r2SCAN gives a (010)-oriented surface of B2 Mo1 Ni1 (P2₁/m) (7.6 Å thick) a DOS near EF (about ±0.2 eV) of 0.435 states/eV per atom.